Simulation summary

| crystal | symmetry | case | functional | calculated Eg [eV] |
|---|---|---|---|---|
| In3La3TlGa2 | P-6, No. 174 | - | DFT (r2SCAN) | 0.0 |
| SiCO4 | P2_1, No. 4 | -2.4% biaxial strain in the (001) plane | DFT (PBEsol) | 6.3 |